{"formula": "ordered TiSe₀.₅STe₀.₅", "sg": "P3m1", "xc": "PBE+D3(BJ)", "enthalpy of formation [eV atom⁻¹]": -1.1}
{"formula": "In4Br3Cl", "sg": "Cm", "xc": "DFT (PBE)", "enthalpy of formation [eV atom⁻¹]": -0.8}
{"formula": "ordered PdGe₀.₅Si₀.₅", "sg": "Pmn2₁", "xc": "DFT (PBEsol)", "remark": "doubtful: it includes the strain energy of another functional's geometry", "enthalpy of formation [eV atom⁻¹]": -0.6}
{"formula": "ordered NbMoSe₃Te₀.₅S₀.₅", "sg": "P3m1", "xc": "DFT-LDA", "enthalpy of formation [eV atom⁻¹]": -0.8}